Cu(111) (clean) vs. a-HfO2 (6.7 F per nm²), initial uptake of tetrakis(ethylmethylamido)hafnium with no inhibitor, precursor supplied at 10 Pa
functional: transition-state theory on r²SCAN+rVV10 (no better than guessing on published processes)
remark: this method missed its lab check on sticking probabilities; first steps on ideal surfaces, not a film's selectivity; one patch of a glass that a learned potential made; the slab has a lower form; this approach missed its lab check on selectivity; uptake on Cu(111) may be too high; uptake on fluorinated HfO2 may be too high
lg of the Cu(111)/fluorinated HfO2 uptake rate ratio at 150 °C: 0.0
lg of the Cu(111)/fluorinated HfO2 uptake rate ratio at 250 °C: 0.0